Computed values

Q: What does BEEF-vdW on rescaled rev-vdW-DF2 geometries give for substitutional Pt at a lattice site 2.2 Å below the stepped Ir(211) surface (remark: the same calculation in rev-vdW-DF2 missed its lab check on pure metals)?
A: The E_sub (Pt replacing Ir, solid Pt and Ir as references) is 0.22 eV and the seg. energy (ref. like site at depth 4.6 Å, negative favors this site) is -0.07 eV.